First-principles data

crystal, space group, functional, volume per atom [Å^3/atom]
ZnNiZrSi2, "I-4m2, No. 119", HSE06 hybrid DFT, 14.3